Formula, System, Method, Remark, "log10 of the reverse rate constant in s⁻¹ at 300 °C, per site at unit coverages"
elementary step HCOOH* → CHOH* + O* on O-covered Ru(10-15) with 8.9 preadsorbed O atoms per nm², slab cell with a surface area of 1.35 nm², harmonic transition-state theory on RPBE//rev-vdW-DF2, "the layer rearranges into a higher form than its reference, and a lower one may exist; the barrier may be too high, as the path starts above the reactants' lowest state; the search may have missed a lower arrangement of the layer", 9.1